Computed values

ZnTe (F-43m), H on Te's site | DD-RSH-CAM | distance between H and its nearest neighbor Zn in the -3 charge state: 1.66 Å | off-centre displacement of the H atom at charge -3: 1.57 Å